Computed values

compound & system & method & remark & C_Q (e²qQ/h) of ¹⁷O [MHz] \\
\hline
a-InGaZnO$_{4}$ & O atom (bonded to 3 Ga; 2.50 Å from the defect) at an O vacancy (charge +2; the missing O was bonded to 1 Ga and 2 Zn; nearest metals Zn at 2.2 Å, Ga at 2.5 Å, Zn at 2.8 Å, Ga at 3.1 Å and Ga at 3.5 Å) & LAK on r2SCAN geometries & such values missed their lab check; a learned potential made the glass & 3.91 \\
amorphous In-Ga-O with In:Ga = 1:1 & O atom (bonded to 1 In and 2 Ga; 1.90 Å from the defect) at an O vacancy holding two H (charge +2; as one H on metal and a hydroxyl; the missing O was bonded to 2 In and 1 Ga; nearest metals Ga at 1.9 Å, In at 2.3 Å, In at 2.3 Å, Ga at 3.6 Å and In at 3.7 Å) & HSE06 on r2SCAN geometries & such values missed their lab check; a learned potential made the glass & 4.99 \\
amorphous In-Ga-Zn-O (In:Ga:Zn = 2:1:1) & O atom (bonded to 3 In; 3.27 Å from the defect) at interstitial H (charge -1; as H on metal; nearest metals In at 1.8 Å, Ga at 2.4 Å, In at 2.6 Å, In at 3.2 Å and Zn at 3.4 Å) & LAK on r2SCAN geometries & such values missed their lab check; a learned potential made the glass; usually not the lowest form at this charge; includes a lasting rearrangement of the glass & -4.05 \\
amorphous In-Ga-Zn-O (In:Ga:Zn = 5:1:6) & O atom (bonded to 4 Zn; 3.72 Å from the defect) at interstitial H (charge +1; as a hydroxyl; nearest metals Zn at 2.5 Å, Zn at 2.6 Å, In at 2.7 Å, In at 3.0 Å and Zn at 3.3 Å) & HSE06 on r2SCAN geometries & such values missed their lab check; a learned potential made the glass; the sign means little, as η is near 1 & 1.53 \\
amorphous In-Ga-Zn-O (In:Ga:Zn = 4:2:3) & O atom (bonded to 1 In and 3 Zn; 2.70 Å from the defect) at an O vacancy holding one H (charge +1; as H on metal; the missing O was bonded to 3 In and 1 Zn; nearest metals In at 1.9 Å, Zn at 2.0 Å, In at 2.5 Å, In at 3.1 Å and Zn at 3.5 Å) & LAK on r2SCAN geometries & such values missed their lab check; a learned potential made the glass & -2.07 \\
amorphous In-Ga-Zn-O (In:Ga:Zn = 1:1:4) & O atom (bonded to 1 In and 3 Zn at 1.99 to 2.18 Å), defect-free, quenched sample 4 & LAK on r2SCAN geometries & such values missed their lab check; a learned potential made the glass & -1.97 \\
amorphous In-Ga-O with In:Ga = 2:1 & O atom (bonded to 1 In and 2 Ga at 1.90 to 2.06 Å), defect-free, quenched sample 2 & HSE06 on r2SCAN geometries & such values missed their lab check; a learned potential made the glass & 4.88 \\
amorphous In-Ga-O with In:Ga = 1:5 & O atom (bonded to 3 Ga at 1.80 to 1.98 Å), defect-free, quenched sample 2 & HSE06 on r2SCAN geometries & such values missed their lab check; a learned potential made the glass & 4.80 \\